crystal; symmetry; measured; theory; result
B2 RbH; -; "RbH (Fm-3m): cohesive energy = 82.8 kcal/mol, or 1.8 eV per atom (298 K); RbH (rock salt, Fm-3m): density = 2.6 g/cm³ (direct determination)"; r2SCAN+rVV10; "ρ_calc 3.26 g/cm³; energy above the convex hull of competing phases 20 meV per atom; cohesive energy per atom 1.84 eV per atom"
InBiTeSe₂; R3m; -; r²SCAN; "ρ_calc 6.61 g/cm³; energy above the convex hull of competing phases 71 meV per atom; cohesive energy per atom 2.85 eV per atom"
CsSb₂Br₅Cl₂; Fmm2; -; r2SCAN+rVV10; "ρ_calc 4.00 g/cm³; cohesive energy per atom 2.69 eV per atom"
GaSi2P; Pmn21; -; r²SCAN; "ρ_calc 3.22 g/cm³; cohesive energy per atom 4.12 eV per atom"
ScLiSi; P4/nmm; -; r²SCAN; "ρ_calc 2.51 g/cm³; energy above the convex hull of competing phases 50 meV per atom; cohesive energy per atom 3.98 eV per atom; electronic DOS g(EF) 0.31 per eV per atom"
SnIrSc; Pnma; -; r2SCAN+rVV10; "ρ_calc 10.24 g/cm³; energy above the convex hull of competing phases 81 meV per atom; cohesive energy per atom 5.89 eV per atom; electronic DOS g(EF) 0.18 per eV per atom"
BeTa₂; I4/mcm; -; r²SCAN; "ρ_calc 13.92 g/cm³; energy above the convex hull of competing phases -16 meV per atom; cohesive energy per atom 6.76 eV per atom; electronic DOS g(EF) 0.58 per eV per atom"
Sn₂Na₂O₅; Cmcm; -; r²SCAN; "ρ_calc 5.42 g/cm³; energy above the convex hull of competing phases 36 meV per atom; cohesive energy per atom 4.41 eV per atom"
HfLi₂TeO₆; R3; -; r²SCAN; "ρ_calc 6.52 g/cm³; cohesive energy per atom 5.21 eV per atom"
ScBiBa₂O₅; I4mm; -; r2SCAN+rVV10; "ρ_calc 6.80 g/cm³; cohesive energy per atom 5.64 eV per atom"
Na2PdH6; Fm-3m; -; r²SCAN; "ρ_calc 2.74 g/cm³; energy above the convex hull of competing phases 0 meV per atom; cohesive energy per atom 2.50 eV per atom"
Tl₂RbBSe₃; P2₁3; -; r2SCAN+rVV10; "ρ_calc 5.81 g/cm³; energy above the convex hull of competing phases 38 meV per atom; cohesive energy per atom 3.44 eV per atom"